Formula  Symmetry  Theory  Heat of formation [eV per atom]
Pr4NdN5  I4  DFT-r2SCAN  -1.52
Rb2Ga2Sb2Se  C2/m  r²SCAN+rVV10  -0.62
ScHfAg4  P4/mmm  DFT-r2SCAN  -0.15
CrMg2I6  C2/m  r²SCAN+U+rVV10  -1.00